## tantalum tungsten molybdenum nitride (TaW2MoN4) (P-3m1), Nb-on-Ta substitution (Nb_Ta), substituted fraction x = 1/4
r²SCAN+rVV10 results
remark: doubtful: it includes the strain energy of another functional's geometry
energy of substitution: 0.02 eV

## 2H-PbI2, Sb-on-Pb substitution (Sb_Pb), biaxial ε_∥ = -0.75% on (0001), doping level 1/9
PBEsol+D3(BJ) results
remark: doubtful: it includes the strain energy of another functional's geometry
energy of substitution: 2.22 eV

## yttrium aluminum nitride (Y3AlN4) (R-3m), O-on-N substitution (O_N) (next to 6 Y), substituted fraction x = 1/16
DFT (PBE) results
remark: doubtful: it includes the strain energy of another functional's geometry
energy of substitution: -2.82 eV

## Cu3Al intermetallic (P4/mmm), Sn-on-Al substitution (Sn_Al), substituted fraction x = 1/8
PET-OMat-S (machine-learned potential) results
energy of substitution: 1.05 eV

## titanium carbide (Ti4C3) (R-3m), Hg-on-Ti substitution (Hg_Ti) (site 2 of 2), substituted fraction x = 1/16
PET-MAD-S 1.6 (machine-learned potential) results
energy of substitution: 3.58 eV

## WGe2 (I4/mmm), Bi substituting for Ge, 1 in 18
revTPSS results
remark: doubtful: it includes the strain energy of another functional's geometry
energy of substitution: 2.68 eV

## ordered In0.5Al0.5P0.5As0.5 (R3m), Zn-on-In substitution (Zn_In), substituted fraction x = 1/7
DFT (PBEsol) results
energy of substitution: 0.69 eV

## Ge3Si (P3m1), P substituting for Si (site 2 of 2), 1 in 8
vdW-DF-cx results
remark: doubtful: it includes the strain energy of another functional's geometry
energy of substitution: 0.37 eV

## ordered BaZr0.5Ti0.5O3 (Fm-3m), Hf-on-Zr substitution (Hf_Zr), substituted fraction x = 1/4
DFT-LDA results
remark: doubtful: it includes the strain energy of another functional's geometry
energy of substitution: -0.42 eV

## Hf2Zr2CN3 (R3m), O substituting for N (next to 3 Hf and 3 Zr), 1 in 12
DFT (PBE) results
energy of substitution: -1.28 eV

## InAlN2 (I-42d), Sn substituting for In, under +1.2% of biaxial strain in the (001) plane (on the ordered crystal's own axes), 1 in 8
DFT (PBEsol) results
energy of substitution: 0.91 eV

## SiAl7 (P4/mmm), Sn-on-Si substitution (Sn_Si), substituted fraction x = 1/8
MACE-MPA-0 (machine-learned potential) results
energy of substitution: 0.35 eV

## ZrTiS3Se (P3m1), Bi substituting for Se, 1 in 4
DFT-LDA results
remark: doubtful: it includes the strain energy of another functional's geometry
energy of substitution: 1.85 eV

## lead zirconium titanium oxide (Pb3ZrTi2O9) (Cm), N-on-O substitution (N_O) (site 3 of 6), substituted fraction x = 1/18
RPBE results
remark: doubtful: it includes the strain energy of another functional's geometry
energy of substitution: 4.89 eV

## ordered MoS0.5Se1.5 (P3m1), Sc-on-Mo substitution (Sc_Mo) (next to 6 Se), substituted fraction x = 1/8
DFT-LDA results
remark: doubtful: it includes the strain energy of another functional's geometry
energy of substitution: 0.06 eV

## MgAl2SiO6 (P-3m1), Ga-on-Mg substitution (Ga_Mg), substituted fraction x = 1/4
PBE+D3(BJ) results
energy of substitution: 3.19 eV

## AgCuAl2 (P4mm), Au substituting for Ag, 1 in 8
DFT (PBE) results
remark: doubtful: it includes the strain energy of another functional's geometry
energy of substitution: -0.51 eV

## kalsilite KAlSiO4 (P31c), Ge-on-Si substitution (Ge_Si), substituted fraction x = 1/6
DFT (PBEsol) results
energy of substitution: 3.69 eV

## laitakarite (Bi4Se3) (R-3m), N-on-Se substitution (N_Se) (3-fold site), substituted fraction x = 1/12
rev-vdW-DF2 results
energy of substitution: 2.70 eV

## LiAg2Ga (Fm-3m), Cd substituting for Ag, 1 in 16
DFT-LDA results
remark: doubtful: it includes the strain energy of another functional's geometry
energy of substitution: 0.23 eV

## Pt2Al3 intermetallic (P-3m1), Ge-on-Al substitution (Ge_Al) (11-fold site), substituted fraction x = 1/18
r2SCAN meta-GGA results
energy of substitution: 1.46 eV

## GaAlGeO5 (Pc), Cd-on-Ga substitution (Cd_Ga) (6-fold site), substituted fraction x = 1/4
DFT (PBE) results
energy of substitution: 3.68 eV

## Ta6SnGe (Pm-3), Si substituting for Ge, 1 in 4
DFT (PBE) results
remark: doubtful: it includes the strain energy of another functional's geometry
energy of substitution: -0.36 eV

## ordered In0.5Ga0.5As0.5Sb0.5 (Pmm2), Pb-on-Ga substitution (Pb_Ga), substituted fraction x = 1/8
DFT (PBE) results
energy of substitution: 0.90 eV

## InGa2As2Bi (P3m1), Sn substituting for Bi, 1 in 4
DFT (PBE) results
remark: doubtful
energy of substitution: -0.13 eV

## ordered Ge0.25Si0.75O2 (C2), Ga-on-Si substitution (Ga_Si) (site 1 of 2), substituted fraction x = 1/12
PET-OMat-S (machine-learned potential) results
energy of substitution: 4.78 eV

## scandium zinc aluminum oxide (ScZnAlO4) (R3m), In-on-Sc substitution (In_Sc), substituted fraction x = 1/4
SevenNet-0 (machine-learned potential) results
energy of substitution: 5.13 eV

## nickel aluminum arsenide (Ni4AlAs3) (P-6m2), Hg-on-Al substitution (Hg_Al), substituted fraction x = 1/4
SevenNet-0 (machine-learned potential) results
energy of substitution: 1.43 eV

## titanium platinum nickel silicide (TiPtNi2Si4) (Pm), Co-on-Ni substitution (Co_Ni) (site 1 of 2), substituted fraction x = 1/8
r²SCAN+rVV10 results
remark: doubtful: it includes the strain energy of another functional's geometry
energy of substitution: 0.25 eV

## ordered Sn0.5Si0.5O2 (P2_1), N-on-O substitution (N_O) (site 7 of 8), substituted fraction x = 1/16
DFT (PBE) results
energy of substitution: 4.82 eV

## zirconium niobium carbide (ZrNb3C4) (R-3m), Hf-on-Zr substitution (Hf_Zr), substituted fraction x = 1/4
r2SCAN meta-GGA results
energy of substitution: -0.14 eV

## Fe7Co intermetallic (Im-3m), Ni-on-Co substitution (Ni_Co), substituted fraction x = 1/4
DFT (PBEsol) results
energy of substitution: 0.28 eV